Task: estimate the HSE06 hybrid DFT result for Mg1 O3 Pb1 (R3c).
Answer: net spin moment 0.0 μB per atom